| Formula | System | Functional | Remark | Result |
|---|---|---|---|---|
| amorphous SiO<sub>2</sub> with 4.1 OH/nm² | reaction Mo(CO)6 → Mo(CO)5* + CO at a full inhibitor layer of pivalic acid (bound by tBuCOOH + OH* → C5H9O2* + H2O; 2.8 per nm²), 1.45 nm² of surface per supercell | optB88-vdW//r2SCAN+rVV10 | not checked against measurements; one patch of a glass that a learned potential made; the slab has a lower form | transition-state energy (relative to the separated reactants) 1.23 eV; activation barrier (from the adsorbed state) 1.97 eV; shift of the transition-state energy by the inhibitor (inhibited less uninhibited surface, each at its best site) 1.09 eV; reaction energy (from the separated reactants to the adsorbed products) 0.90 eV; reaction energy (from the separated reactants to the separated products) 1.20 eV |
| Ru(0001) (clean surface) | reaction Hf(MeCp)2Me(OMe) → Hf(MeCp)2(OMe)* + Me* (Hf(MeCp)2Me(OMe) = methoxo(methyl)bis(methylcyclopentadienyl)hafnium) at a full inhibitor layer of acetic acid (bound by AcOH → C2H3O2* + ½ H2; 7.6 per nm²), 1.57 nm² of surface per supercell | rev-vdW-DF2//r2SCAN+rVV10 | not checked against measurements; a surface atom is drawn up, over an unknown barrier; from a constrained structure, not a true saddle | transition-state energy (relative to the separated reactants) 5.11 eV; activation barrier (from the adsorbed state) 5.60 eV; shift of the transition-state energy by the inhibitor (inhibited less uninhibited surface, each at its best site) 6.31 eV |